Simulation summary

Crystal; Space group; Functional; Bulk modulus B [GPa]
SrAg2S2; P-3m1; DFT-PBEsol; 66
Cu4InSn2Bi; Pmm2; DFT-PBEsol; 88
MgZrAg; P4/nmm; MACE-MPA-0 (machine-learned potential); 67
Sr4SiGeO8; Cmmm; rigid-ion Morse (force field); 132